Task: estimate the rev-vdW-DF2 result for solid Rh(C9H15O2)3 (C9H15O2 has SMILES CCCCC(C(C)=O)=C(C)[O-]) (molecular crystal, space group P-1, Z = 2 in the primitive cell, hypothetical structure based on the Co analogue).
Answer: mass density 1.402 g/cc

Q: What does DFT-PBEsol give for a random distribution of yttrium vacancies in Al3Y (No. 194) (Y-site fraction 25%, overall site fraction 6.2/100) (remark: a cell changed shape, which a film might not allow)?
A: The mass density is 3.36 g/cc and the volume change relative to the perfect crystal with the same number of lattice sites (uncertainty at least 0.5 percentage points) is -5.0 %.

Q: What does r2SCAN+rVV10 give for scandium-doped tetragonal ZrO2 (space group P42/nmc) with Sc on 12.5% of its cation sites and compensating vacancies on 3.12% of its O sites (in-plane lattice fixed to the polar phase's (111) plane at -2% biaxial strain, most stable orientation of this phase, one Zr28Sc4O62 special quasirandom structure)?
A: The ρ is 5.845 g/cc and the effective polar phonon frequency is 255 cm-1.

Task: estimate the DFT-PBEsol result for randomly distributed substitutional Ar on Mo sites in Mo (No. 229) (3.0 defects per 100 lattice sites).
Answer: mass density 10.2 g/cc and volume change relative to the perfect crystal with the same number of lattice sites (uncertainty at least 0.5 percentage points) 0.5 %

Task: estimate the DFT-PBEsol result for randomly distributed substitutional Cl on W sites in W (No. 229) (6.0 defects per 100 lattice sites) (remark: many defects may have changed form on relaxing).
Answer: mass density 18.6 g/cc and volume change relative to the perfect crystal with the same number of lattice sites (uncertainty at least 0.5 percentage points) 0.3 %

Task: estimate the r2SCAN+rVV10 result for tetragonal (P42/nmc) ZrO2 with Nd on 6.25% of the cation sites and compensating vacancies on 1.56% of the O sites (clamped to the polar phase's (001) plane at -2% biaxial strain, in its own lowest orientation, one quasi-random Zr30Nd2O63 cell).
Answer: ρ 6.209 g/cc and effective polar phonon frequency 235 cm-1

Q: What does rev-vdW-DF2 give for solid Fe(C17H23)2 (C17H23 has SMILES CC(C)(C)c1c[c-](C(C)(C)C)c2ccccc12) (crystal of discrete molecules packed in P21/c, 4 f.u. in the primitive cell)?
A: The mass density is 1.238 g/cc and the unit-cell length along the unique axis is 9.589 angstrom.

Task: estimate the rev-vdW-DF2 result for solid Ce2(OtBu)8 (crystal of discrete molecules packed in P21/c, 2 f.u. in the primitive cell).
Answer: mass density 1.357 g/cc, unit-cell length along the unique axis 21.308 angstrom and lowest non-acoustic phonon frequency at the Gamma point 15 cm-1

Q: What does rev-vdW-DF2 give for solid Zr2(C7H17N2O)2(OEt)6 (C7H17N2O has SMILES CN(C)CC([O-])CN(C)C) (hypothetical molecular crystal isostructural with the Ti analogue, space group P-1, 2 f.u. per primitive cell, ordered approximation to a disordered crystal)?
A: The mass density is 1.374 g/cc.

Q: What does rev-vdW-DF2 give for solid Ni(thd)2(tmeda) (crystal of discrete molecules packed in P21/c, 4 f.u. in the primitive cell)?
A: The mass density is 1.159 g/cc and the unit-cell length along the unique axis is 18.767 angstrom.

Q: What does r2SCAN+rVV10 give for polar orthorhombic (Pca21) HfO2 with La on 3.12% of the cation sites, Y on 3.12% of the cation sites and compensating vacancies on 1.56% of the O sites (stress-free, one quasi-random Hf30LaYO63 cell)?
A: The ρ is 10.194 g/cc and the effective polar phonon frequency is 303 cm-1.

Task: estimate the DFT-PBEsol result for Ru24Ta36N40 with an amorphous structure (melt-and-quench method) (remark: not fully relaxed; a learned potential made the glass).
Answer: ρ 12.3 g/cc

Q: What does DFT-PBEsol give for randomly distributed substitutional Mo on Ir sites in Ir (No. 225) (5.8 defects per 100 lattice sites)?
A: The mass density is 21.9 g/cc and the volume change relative to the perfect crystal with the same number of lattice sites (uncertainty at least 0.5 percentage points) is 0.3 %.

Q: What does rev-vdW-DF2 give for solid Ta(iPr-guan)(C5Me5)(NtBu) (crystal of discrete molecules packed in P21/c, 4 f.u. in the primitive cell)?
A: The mass density is 1.491 g/cc and the unit-cell length along the unique axis is 14.978 angstrom.

Task: estimate the rev-vdW-DF2 result for solid CaMg(hmds)4 (molecular crystal, space group P-1, 2 formula units per primitive cell, an ordered model of a disordered crystal).
Answer: mass density 1.095 g/cc

Task: estimate the r2SCAN+rVV10 result for m-ZrO2 (space group P21/c) with substitutional Al at 6.25% of cation sites and Cl at 3.12% of anion sites (relaxed lattice parameters and positions (zero stress), one Zr30Al2O62Cl2 SQS, no configurational averaging).
Answer: ρ 5.641 g/cc and effective polar phonon frequency 343 cm-1

Q: What does DFT-PBEsol give for amorphous Ru30Al45N25 (melt-quenched) (remark: its elements have begun to separate, so it may depend on the cell's size; not fully relaxed; a learned potential made the glass)?
A: The ρ is 5.85 g/cc.

Q: What does rev-vdW-DF2 give for solid Al2Mg(acac)4(OiPr)4 (molecular crystal, space group Ccce, 2 formula units per primitive cell)?
A: The mass density is 1.250 g/cc, the shortest unit-cell edge is 14.468 angstrom, the lattice constant along the cell axis of intermediate length is 15.008 angstrom and the maximum lattice parameter, max(a, b, c) is 17.396 angstrom.

Task: estimate the DFT-PBEsol result for Rh35Ta65 with an amorphous structure (melt-and-quench method) (remark: a learned potential made the glass).
Answer: ρ 15.4 g/cc

Task: estimate the r2SCAN+rVV10 result for polar orthorhombic (Pca21) ZrO2 with Sc on 6.25% of the cation sites and W on 3.12% of the cation sites (relaxed lattice parameters and positions (zero stress), one Zr29Sc2WO64 SQS, no configurational averaging).
Answer: ρ 6.067 g/cc and effective polar phonon frequency 303 cm-1

Task: estimate the rev-vdW-DF2 result for solid In2(tBu)4(C2H6NO)2 (C2H6NO has SMILES CN(C)[O-]) (molecular crystal, space group P-1, Z = 2 in the primitive cell, hypothetical structure based on the Ga analogue) (remark: the real compound may be bridged, and far less volatile).
Answer: mass density 1.471 g/cc

Q: What does rev-vdW-DF2 give for solid Os(C14H20Si2) (C14H20Si2 has SMILES C[Si](C)(c1ccc[cH-]1)[Si](C)(C)[c-]1cccc1) (molecular crystal, space group P21/c, 4 formula units per primitive cell)?
A: The mass density is 2.026 g/cc and the unit-cell length along the unique axis is 8.375 angstrom.

Task: estimate the DFT-PBEsol result for anti-site disordering in CoSi2 (No. 225) (long-range order parameter S = 0.74 (S = 1 fully ordered, S = 0 fully random), ferromagnetic starting moments) (remark: not fully relaxed).
Answer: mass density 4.94 g/cc and volume change relative to the perfect crystal with the same number of lattice sites (uncertainty at least 0.5 percentage points) 3.1 %

Q: What does r2SCAN+rVV10 give for wurtzite-type ZnO with cobalt substituted on 4.17% of the cation sites (relaxed lattice parameters and positions (zero stress), one Zn46Co2O48 SQS, no configurational averaging)?
A: The ρ is 5.753 g/cc.

Task: estimate the rev-vdW-DF2 result for solid In2(C12H26N2O2)2(Me)2 (C12H26N2O2 has SMILES CN(C)CCN(CC(C)(C)[O-])CC(C)(C)[O-]) (molecular crystal, space group P21/c, 2 formula units per primitive cell, hypothetical packing copied from the Al analogue).
Answer: mass density 1.473 g/cc and unit-cell length along the unique axis 15.493 angstrom

Q: What does rev-vdW-DF2 give for solid-phase Y(C17H29)(C8H8) (crystal of discrete molecules packed in P21/c, 4 f.u. in the primitive cell)?
A: The mass density is 1.309 g/cc and the unit-cell length along the unique axis is 21.494 angstrom.

Q: What does rev-vdW-DF2 give for solid Os(C10H22N2)O2 (C10H22N2 has SMILES CC(C)(C)[N-]CC[N-]C(C)(C)C) (molecular crystal, space group Pbcn, 4 formula units per primitive cell)?
A: The mass density is 2.082 g/cc, the shortest unit-cell edge is 6.107 angstrom, the lattice constant along the cell axis of intermediate length is 12.469 angstrom, the maximum lattice parameter, max(a, b, c) is 16.446 angstrom and the lowest non-acoustic phonon frequency at the Gamma point is 15 cm-1.

Q: What does DFT-PBEsol give for randomly distributed substitutional Ta on Cu sites in Cu (No. 225) (5.8 defects per 100 lattice sites)?
A: The mass density is 9.96 g/cc and the volume change relative to the perfect crystal with the same number of lattice sites (uncertainty at least 0.5 percentage points) is 4.0 %.

Q: What does rev-vdW-DF2 give for solid Al2(CH2SiMe3)4(OiPr)2 (CH2SiMe3 has SMILES C[Si](C)(C)[CH2-]) (molecular crystal, space group P-1, 2 formula units per primitive cell, hypothetical packing copied from the In analogue)?
A: The mass density is 1.042 g/cc.

Q: What does DFT-PBEsol give for randomly distributed N interstitials in IrAl (No. 221) (defect-to-lattice-site ratio 6.1:100, initialized at the site selected by a machine-learned force field) (remark: the interstitials may not be on their most stable site; many interstitials left their starting site)?
A: The mass density is 13.1 g/cc and the volume change relative to the perfect crystal with the same number of lattice sites (uncertainty at least 0.5 percentage points) is 4.6 %.

Task: estimate the DFT-PBEsol result for Rh50Ti50 with an amorphous structure (melt-and-quench method) (remark: a learned potential made the glass).
Answer: ρ 8.34 g/cc

Q: What does rev-vdW-DF2 give for solid C9H19BN2 (SMILES [BH3-]c1n(C(C)C)cc[n+]1C(C)C) (crystal of discrete molecules packed in P21/c, 4 f.u. in the primitive cell)?
A: The mass density is 1.039 g/cc, the unit-cell length along the unique axis is 10.807 angstrom and the lowest non-acoustic phonon frequency at the Gamma point is 22 cm-1.